Computed values

Q: What does HISS give for P_O in baddeleyite-type hafnium dioxide (at the O site with 3 Hf neighbors (average distance 2.08 Å), spin moment 0 μB in the +7 charge state and 1 μB in the +6 charge state) (remark: it has rearranged away from the named sites; one charge is never the lowest (negative U); an unsure charge correction; such values missed their lab check)?
A: The vertical emission energy for radiative electron capture at charge state +7 is 1.47 eV and the optical ionization energy (vertical) for electron detrapping from charge +6 is 5.65 eV.